- HfSn2GeO8 in Cmm2: r2SCAN atomic volume 11 Å^3/atom
- In2Sb2TeSe5 in Pm: rVV10 atomic volume 28 Å^3/atom
- SnPb2SiO8 in C2/m: r2SCAN calculated Eg^dir 0.370 eV
- TaAu5 in C2/m, ε_biax = +3% in the (001) plane, all other strains zero: EAM (force field) (remark: doubtful: it relaxed to a cell whose proportions differ from the given one's by over 8%) energy relative to the unstrained structure 28.34 meV/atom, average of the two in-plane principal stresses (tension taken as positive) 7.930 GPa
- Sr2RuAlO6 in Fm-3m: HSE06 (remark: not the ground state) magnetic moment 0.3 μB/atom
- SrAgPO4 in I-4: r2SCAN electron band mass 0.56 m₀
- BaPdZn2 in R-3m: HSE06 lowest zone-center optical phonon frequency (negative if imaginary) 46.78 cm-1
- ZrRh2Cu in P4/mmm: r2SCAN atomic volume 15 Å^3/atom